First-principles data

In the lab, SiO2 (amorphous) shows an ionisation energy of 9.4 eV. Calculations on the (10-10) surface plane of α-quartz SiO2 (d_slab = 11.6 Å) with GGA-PBE yield an ionization potential of 7.43 eV. Calculations on the (100) surface plane of rutile GeO2 (d_slab = 4.4 Å) with HSE03 yield an ionization potential of 9.72 eV. Calculations on the (110) surface plane of beta-SiC (H-passivated thin film, t = 9.2 Å) with GGA-PBE yield an ionization potential of 5.09 eV. With DFT-LDA, we obtain for a (110) film of GaAlN2 (about 8 Å thick ({100} on the underlying cubic axes)) an ionization potential of 4.63 eV. With vdW-DF-C09, we obtain for a two-dimensional crystal of beta-ZrNCl (1 ML) an ionization potential of 6.70 eV. Calculations on the (110) surface plane of Ba2S3 (I4_1md) (d_slab = 6.2 Å) with HSE yield an ionization potential of 4.55 eV. Calculations on a two-dimensional crystal of As2Se3 with WC yield an ionization potential of 5.51 eV. With GGA-PBEsol, we obtain for the (110) surface plane of YSc4N5 (C2/m) (d_slab = 9.1 Å) an ionization potential of 3.47 eV.